{"compound": "the reaction Ru(C6H6)(tmm)* → Ru(cyclo[CCHCHCHCHCH])(tmm)* + H* on Ru(0001) precovered with 7.5 NH per nm²", "system": "1.59 nm² cell, tmm: trimethylenemethane", "method": "harmonic transition-state theory on RPBE//rev-vdW-DF2", "remark": "the layer has a lower arrangement that the search missed; the barrier may be too high, as the path starts above the reactants' lowest state; any barrier to entering the layer is left out; may be too fast, as any rise to the separated fragments isn't counted", "log10 of the reactive sticking coefficient at 300 °C, neglecting site blocking by the layer": -17.9}
{"compound": "CH3CH2I* → CH2CH2I* + H* on Rh(111) at an hfac precoverage of 1.3 nm⁻²", "system": "1.57 nm² cell, hfac: hexafluoroacetylacetonate", "method": "harmonic transition-state theory on RPBE//rev-vdW-DF2", "remark": "any barrier to entering the layer is left out; further bonds break past the saddle", "log10 of the reactive sticking coefficient at 300 °C, neglecting site blocking by the layer": -8.4}
{"compound": "elementary step AlCl3* → AlCl2* + Cl* on the Al termination of Al3Ti(110) at 8.6 nm⁻² Br precoverage", "system": "slab area 1.4 × 10⁻¹⁴ cm² per cell", "method": "harmonic transition-state theory on RPBE//rev-vdW-DF2", "remark": "the layer has a lower arrangement that the search missed; the surface itself rearranges; the layer rearranges into a higher form than its reference, and a lower one may exist; may include a further rebuilding of the surface; only an estimate, as no saddle converged; may be too fast, as any rise to the separated fragments isn't counted", "log10 of the reactive sticking coefficient at 300 °C, neglecting site blocking by the layer": -17.6}
{"compound": "the reaction CH3CH2OH* → CH2CH2OH* + H* on Mo(110) precovered with 2.3 acac per nm²", "system": "1.75 nm² cell, acac: acetylacetonate", "method": "harmonic transition-state theory on rev-vdW-DF2", "remark": "this method missed its lab check on clean surfaces' barriers; the layer has a lower arrangement that the search missed; any barrier to entering the layer is left out", "log10 of the reactive sticking coefficient at 300 °C, neglecting site blocking by the layer": -3.6}
{"compound": "the reaction Ir(CH2CHCH2)(CO)3* → Ir(CH2CHCH)(CO)3* + H* on Ir(211) precovered with 7.7 CO per nm²", "system": "1.82 nm² cell", "method": "harmonic transition-state theory on RPBE//rev-vdW-DF2", "remark": "only an estimate, as no saddle converged; may be too fast, as any rise to the separated fragments isn't counted", "log10 of the reactive sticking coefficient at 300 °C, neglecting site blocking by the layer": -24.4}
{"compound": "reaction SiH3N(CH3)2* → N(CH3)2* + SiH3* on Si-terminated CoSi2(111) precovered with 3.4 acac per nm²", "system": "1.49 nm² cell, acac: acetylacetonate", "method": "harmonic transition-state theory on RPBE//rev-vdW-DF2", "remark": "the layer has a lower arrangement that the search missed; the surface itself rearranges; counts from the reactant's rearranged layer; the top may be too high, as its layer is in a higher form than the reactant's; may be too fast, as any rise to the separated fragments isn't counted", "log10 of the reactive sticking coefficient at 300 °C, neglecting site blocking by the layer": -41.4}
{"compound": "reaction Ti(N(CH3)2)3(Cp)* → Ti(CH3NCH2)(N(CH3)2)2(Cp)* + H* on Si-terminated C54-TiSi2(111) precovered with 13.2 H per nm²", "system": "slab area 1.82 × 10⁻¹⁴ cm² per cell", "method": "harmonic transition-state theory on RPBE//rev-vdW-DF2", "remark": "the layer has a lower arrangement that the search missed; the surface itself rearranges; counts from the reactant's rearranged layer; the top may be too high, as its layer is in a higher form than the reactant's; the search may have missed a lower arrangement of the layer; may include a further rebuilding of the surface; no saddle, and the path may rise further; may be too fast, as any rise to the separated fragments isn't counted", "log10 of the reactive sticking coefficient at 300 °C, neglecting site blocking by the layer": -23.0}
{"compound": "reaction Pt(CH3)2(CO)2* → Pt(CH3)2(CO)* + CO* on Si-terminated PtSi(011) (axes b < a < c) precovered with 5.7 Cl per nm²", "system": "slab area 1.58 × 10⁻¹⁴ cm² per cell", "method": "harmonic transition-state theory on RPBE//rev-vdW-DF2", "remark": "may be too fast, as any rise to the separated fragments isn't counted", "log10 of the reactive sticking coefficient at 300 °C, neglecting site blocking by the layer": -20.4}
{"compound": "elementary step Si3H8* → SiH3SiHSiH3* + H* on the Si termination of Mo3Si(110) at 7.4 nm⁻² Br precoverage", "system": "slab area 1.35 × 10⁻¹⁴ cm² per cell", "method": "harmonic transition-state theory on rev-vdW-DF2", "remark": "this method missed its lab check on clean surfaces' barriers; the saddle has no imaginary mode on a rigid slab", "log10 of the reactive sticking coefficient at 300 °C, neglecting site blocking by the layer": -11.7}
{"compound": "reaction Ni(CH2CHCH2)(Cp)* → Ni(CH2CHCH)(Cp)* + H* on Ni/Si-terminated NiSi(111) precovered with 5.2 Cl per nm²", "system": "slab area 1.16 × 10⁻¹⁴ cm² per cell", "method": "harmonic transition-state theory on optB88-vdW//rev-vdW-DF2", "remark": "the same calculation in rev-vdW-DF2 missed its lab check on clean surfaces' barriers; the layer rearranges into a higher form than its reference, and a lower one may exist; the search may have missed a lower arrangement of the layer; the barrier may be too low, as DFT didn't follow the whole path; any barrier to entering the layer is left out; may be too fast, as any rise to the separated fragments isn't counted", "log10 of the reactive sticking coefficient at 300 °C, neglecting site blocking by the layer": -3.8}
{"compound": "reaction Al(N(CH3)2)3* → Al(N(CH3)2)2* + N(CH3)2* on Al-terminated θ-CuAl2(001) precovered with 1.1 iPr-amd per nm²", "system": "1.83 nm² cell, iPr-amd: N,N'-diisopropylacetamidinate", "method": "harmonic transition-state theory on r²SCAN+rVV10//rev-vdW-DF2", "remark": "the same calculation in rev-vdW-DF2 missed its lab check on clean surfaces' barriers; may be too fast, as any rise to the separated fragments isn't counted", "log10 of the reactive sticking coefficient at 300 °C, neglecting site blocking by the layer": 0.0}
{"compound": "MoOCl4* → MoOCl3* + Cl* on H-precovered, Si-terminated tetragonal MoSi2(112) (7.3 H/nm²)", "system": "slab area 1.24 × 10⁻¹⁴ cm² per cell", "method": "harmonic transition-state theory on rev-vdW-DF2", "remark": "this method missed its lab check on clean surfaces' barriers; the saddle has no imaginary mode on a rigid slab; the surface itself rearranges; the layer rearranges into a higher form than its reference, and a lower one may exist; any barrier to entering the layer is left out; may be too fast, as any rise to the separated fragments isn't counted", "log10 of the reactive sticking coefficient at 300 °C, neglecting site blocking by the layer": 0.0}
{"compound": "reaction Ru(dmbd)(CO)3* → Ru(CO)3* + dmbd* on Al-terminated RuAl(100) precovered with 1.2 dmbd per nm²", "system": "1.61 nm² cell, dmbd: 2,3-dimethylbutadiene", "method": "harmonic transition-state theory on r²SCAN+rVV10//rev-vdW-DF2", "remark": "the same calculation in rev-vdW-DF2 missed its lab check on clean surfaces' barriers; any barrier to entering the layer is left out; may be too fast, as any rise to the separated fragments isn't counted", "log10 of the reactive sticking coefficient at 300 °C, neglecting site blocking by the layer": -0.3}
{"compound": "Si3H8* → SiH3SiHSiH3* + H* over RuSi(110) in the CsCl structure type, Ru/Si-terminated, carrying 6.2 CO/nm²", "system": "slab area 0.97 × 10⁻¹⁴ cm² per cell", "method": "harmonic transition-state theory on optB88-vdW//rev-vdW-DF2", "remark": "the same calculation in rev-vdW-DF2 missed its lab check on clean surfaces' barriers; the barrier may be too high, as the path starts above the reactants' lowest state", "log10 of the reactive sticking coefficient at 300 °C, neglecting site blocking by the layer": -2.8}
{"compound": "the reaction AlH(CH3)2* → Al(CH3)2* + H* on Al/Rh-terminated RhAl(110) precovered with 7.9 CH3 per nm²", "system": "1.01 nm² cell", "method": "harmonic transition-state theory on optB88-vdW//rev-vdW-DF2", "remark": "the same calculation in rev-vdW-DF2 missed its lab check on clean surfaces' barriers; the surface itself rearranges; the layer rearranges into a higher form than its reference, and a lower one may exist; any barrier to entering the layer is left out", "log10 of the reactive sticking coefficient at 300 °C, neglecting site blocking by the layer": -3.9}
{"compound": "reaction Co(Me-amd)2* → Co(CH3NC(CH3)NCH2)(Me-amd)* + H* on Co/Si-terminated CoSi(100) precovered with 10.2 H per nm²", "system": "1.56 nm² cell, Me-amd: N,N'-dimethylacetamidinate", "method": "harmonic transition-state theory on r²SCAN+rVV10//rev-vdW-DF2", "remark": "the same calculation in rev-vdW-DF2 missed its lab check on clean surfaces' barriers; the barrier may be far too high, as the path may not begin at the reactant's lowest pose; any barrier to entering the layer is left out; the slab's lower magnetic state isn't used; may be too fast, as any rise to the separated fragments isn't counted; may be bound too weakly, as this method favours another spin", "log10 of the reactive sticking coefficient at 300 °C, neglecting site blocking by the layer": 0.0}